Calculated properties

ZnAlSbTe (space group R3m), neutral Al vacancy, Al-rich | r²SCAN+rVV10 | defect formation energy: 3.17 eV
ScSbO3 (space group No. 59) | DFT-r2SCAN | density: 5.42 g/cm³ | energy above competing phases: 309 meV/atom | cohesive energy: 5.34 eV/atom
reidite (ZrSiO4) (space group No. 88) | DFT-r2SCAN | density: 5.15 g/cm³ | energy above competing phases: 69 meV/atom | cohesive energy: 6.97 eV/atom [measured: density 5.16 g/cm³ (reidite, scheelite type)]
CsCl-type YAl | DFT-PBEsol | bulk modulus: 68 GPa
alpha-AgGaO2 | r²SCANh | energy of formation: -1.43 eV per atom
Li3LaPt2 (space group No. 191), (11-21) surface | DFT-r2SCAN | work function: 2.91 eV
ZnIn2SnO6 (space group Ibca) | r²SCAN+rVV10 | net moment: 0.00 μB per atom
Ge2SeS (space group Pmc21) | r²SCAN+rVV10 | energy of formation: -0.24 eV per atom
ZnRu4O10 (space group No. 136) | DFT-r2SCAN | energy of formation: -1.20 eV per atom
Ni4Al (space group No. 123) | r²SCAN+rVV10 | shear modulus: 105 GPa | Young's modulus: 271 GPa
Ti2CuGa (space group P4/mmm) | DFT-r2SCAN | shear modulus: 66 GPa | Young's modulus: 169 GPa
Si2BAs (space group I-42d) | r²SCAN+rVV10 | net moment: 0.00 μB per atom
CaTeO3 (space group No. 4), (100) surface | DFT-r2SCAN | semilocal electron affinity: 2.51 eV | semilocal ionisation energy: 6.10 eV
Sc7NbN8 (space group Fm-3m) | DFT-r2SCAN | energy of formation: -2.10 eV per atom
Cu2CdGeSeS3 (space group No. 31), (010) surface | DFT-r2SCAN | ionization potential: 5.20 eV
ZrFeIr (space group No. 74) | DFT-r2SCAN | energy of formation: -0.63 eV per atom
LaNiZn (space group No. 189) | DFT-r2SCAN | density: 7.38 g/cm³ | energy above competing phases: 7 meV/atom | cohesive energy: 3.70 eV/atom | states at Fermi level: 0.70 per eV per atom
Ba2Sc2O5 (space group No. 55), Br(i) | DFT-r2SCAN (remark: with one O atom pushed out of its site) | volume that one added Br atom takes up: 28.8 Å³
In2Ti5N3 (space group No. 166), neutral V(N), N-rich | DFT-r2SCAN | defect formation energy: 3.68 eV
LuBiO4 (space group No. 13), Mo(Bi) | a hydrogen-like model (on r²SCAN's band mass) (remark: a hydrogen-like estimate) | defect's donor level by HSE06, below the conduction-band bottom: 0.00 eV | defect's deepest level by HSE06, from the nearer band edge: 0.00 eV
LiCa3RuO6 (space group No. 167), (01-12) surface | DFT-r2SCAN | surface energy: 1.18 J/m²
Ag3NiO6 (space group No. 10) | DFT-r2SCAN | density: 7.10 g/cm³ | energy above competing phases: 162 meV/atom | cohesive energy: 3.26 eV/atom | states at Fermi level: 0.31 per eV per atom
I-Cu2WS4 | r²SCAN+rVV10 | shear modulus: 22 GPa | Young's modulus: 53 GPa
PtS2 (space group No. 166) | r²SCAN+D4 | bulk modulus: 46 GPa